La substituting for Si at the SiO₂/4H-SiC(0001) interface, 1.74×10¹⁴ per cm² by DFT (r2SCAN) (remark: the reference site may not be converged; an idealized interface; this method failed its lab check) => ΔE_seg from 4H-SiC -5.35 eV
film of Ti₃Si on a-HfSiO₄ by DFT (r2SCAN) (remark: a learned potential made the glass) => separated-electrode WF 3.448 eV, ideal work of separation with unrelaxed surfaces 2.452 J/m^2
hexagonal NiAs(101̄1)/monoclinic In₂Ge₂O₇(111) stack by r2SCAN+rVV10 with HSE06 band edges (remark: this method failed a lab check: a barrier's change between two metals on one substrate) => electron injection barrier 0.42 eV, hole injection barrier 3.46 eV
orthorhombic Cu₂MgSiSe₄(110) on a hexagonal ZnO(101̄0) substrate by r2SCAN+rVV10 with HSE06 band edges => VBO (Cu₂MgSiSe₄ − ZnO) 1.46 eV, CBO (Cu₂MgSiSe₄ − ZnO) 1.06 eV